Computed values

Q: What does r2SCAN+rVV10 give for H-covered Rh(111) at a coverage of 1.3 H atoms/nm², starting from the clean surface (cell area 0.75 nm²) (remark: from a provisional projection; its electronic state is in doubt; r2SCAN+rVV10's magnetism here may be an artefact)?
A: The mean ICOHP per H–Rh bond for H adsorbed in an fcc hollow and coordinated to 3 Rh is -1.64 eV and the average ICOBI-derived bond order between an added H atom in an fcc hollow and its 3 bonded Rh neighbors is 0.24.